clean CoSi2(111) with the surface stacking sequence Si/Co/Si, surface Si atom (bonded to 3 Co and 2 Si, and to N and Sn of the adsorbate; 0.1 Å above the adsorbate-free surface's top heavy atom) beside intact adsorbed Sn(NMe2)4, coverage 0.91 per nm² by r2SCAN+rVV10 (remark: partly dissociated, with a bond stretched by over 18%; at best metastable, as a reacted form is lower) => min. Si-Co bond distance 2.25 angstrom, longest Si-Co bond distance 2.33 angstrom, d_min(Si–Si) 2.51 angstrom, longest Si–Si bond length 2.58 angstrom, substrate–adsorbate bond distance d(Si–N) 1.86 angstrom, substrate–adsorbate bond distance d(Si–Sn) 2.88 angstrom